Computed values

1. Ca2STe2Zn (space group #71): DFT (PBEsol) average volume per atom 26.2 Å³/atom
2. Ag2LiNaS4Sr2 (space group #8): PET-OMat-S (machine-learned potential) average volume per atom 22.7 Å³/atom
3. Hf3N4Ti (space group #47): AM05 average volume per atom 11.0 Å³/atom
4. HfZrAl (space group Pm): BEEF-vdW average volume per atom 20.8 Å³/atom